Computed values

KBC in P6_3/mmc | WC | energy of formation 0.2 eV per atom
PbZnAg2Se4 in I-4 | r2SCAN | energy of formation -0.4 eV per atom